Calculated properties

- wurtzite AlN [P63mc], Y on Al's site next to interstitial H, charge 0, spin 1/2, about Cs symmetry, nucleus: N with 4 Al at 1.88 to 1.91 Å, 2.27 Å from the atom with the most spin: r2SCAN on HSE06 geometries (remark: this charge is never the stable one) ¹⁴N nuclear quadrupole coupling constant -0.09 MHz, net spin within the atom's Voronoi cell 0.073 electrons